crystal; system; method; remark; adsorbate net charge from Bader charge analysis [e]; work-function difference between the surface with and without the adsorbate [eV]; highest harmonic vibrational frequency of the adsorbate [1/cm]
adsorbed H₂O₂ on Ir(111) (cyclopentadienyl precoverage 1.9 nm⁻²); supercell area of 1.61 nm²; rev-vdW-DF2; the layer has a lower arrangement that the search missed; -0.06; 0.17; 3355
adsorbed HI on Mo(110) with preadsorbed CH₂CHCHCH₂ at 1.8 per nm²; supercell area of 1.12 nm²; rev-vdW-DF2; the layer has a lower arrangement that the search missed; -0.23; -0.11; 1246
(CH₃)₂NNH₂* on Rh(111) at an EtCp precoverage of 1.9 nm⁻²; supercell area of 1.57 nm²; rev-vdW-DF2; -; 0.19; -0.43; 3323
Ni(iPr-dad)2 adsorbed on Ni/Si-terminated NiSi(111) precovered with 0.6 iPr-dad per nm²; 1.54 nm² cell, iPr-dad: 1,4-diisopropyl-1,4-diazabutadiene; rev-vdW-DF2; the layer rearranges into a higher form than its reference, and a lower one may exist; -0.85; -0.73; 3080